When GeClBr [C2/m] is calculated with r²SCAN+rVV10, the shortest distance from Br to its first shell of neighbours is 2.680 Å and the longest distance from Br to its first shell of neighbours is 3.424 Å.

When Tl<sub>2</sub>HSeBr [P2<sub>1</sub>/m] is calculated with r²SCAN, the shortest distance from Br to its first shell of neighbours is 3.124 Å and the longest distance from Br to its first shell of neighbours is 3.124 Å.